DFT results

1. single H trapped at an O vacancy in amorphous In–Ga–O with an In:Ga cation ratio of 2:1: HISS (remark: a learned potential made the glass; not checked against measurements; some of its traps are shallow in r2SCAN, and may ionise in a larger cell; leaves out sites that trap nothing; at some sites another trap is over 1 eV lower) site-to-site variation (standard deviation) of the +1/-1 level, after any energetically favourable hop at each charge 0.35 eV
2. O vacancy plus H close to the interface between orthorhombic-phase HfO2(100) and amorphous SiO2, 0.3 Å from interface 1, on the orthorhombic HfO2 side: HISS (remark: one site in one model; the passivant doesn't stay bonded at the defect; its depth differs with its charge; not checked against measurements) passivation energy referenced to molecular H2, negative when exothermic, with EF at mid-gap of orthorhombic HfO2 -0.82 eV